In4Ga3As4Sb3 in R3m / DFT (LDA) (remark: doubtful: it includes the strain energy of another functional's geometry) / E_f: -0.19 eV per atom
AlAuGeSe4 in I-4 / PET-OMAD-S (machine-learned potential) / E_f: -0.38 eV per atom
PdTe in F-43m / MS2 / E_f: -0.12 eV per atom; vs experiment: PdTe (kotulskite, P63/mmc): formation enthalpy -37.7 kJ/mol, or -0.195 eV/atom (298.15 K)
Cu5RhPt2 in P3m1 / DFT (r2SCAN) / E_f: -0.01 eV per atom
HgCaAs in C2/m / PBEsol+D3 / E_f: -0.87 eV per atom
Ti2ZrMoO8 in P422 / hybrid DFT (HSE06) (remark: doubtful: it includes the strain energy of another functional's geometry) / E_f: -2.91 eV per atom
AlSc4SeS2 in P2/m / SevenNet-l3i5 (machine-learned potential) / E_f: -1.37 eV per atom
Pb2Ba2Sb2O in I4/mmm / SevenNet-l3i5 (machine-learned potential) / E_f: -0.97 eV per atom